According to mBEEF, Cs2SrCdBr6 (Fm-3m, no. 225) (remark: doubtful) has an orientationally averaged effective hole mass (harmonic average) of 1.688 m0.

At the r2SCAN+SOC level, YAuSSe (Cmm2, no. 35) shows an orientationally averaged effective hole mass (harmonic average) of 0.645 m0.

At the mTASK level, SnSiS4 (I-4) shows an orientationally averaged effective hole mass (harmonic average) of 0.995 m0.

At the PBEsol level, HgMg3S4 (R3m, no. 160) shows an orientationally averaged effective hole mass (harmonic average) of 0.418 m0, a Voigt–Reuss–Hill shear modulus of 17.15 GPa, a Young's modulus E in the Hill approximation of 46.84 GPa, an elastic constant C11 of 87.73 GPa and an elastic constant C12 of 47.23 GPa.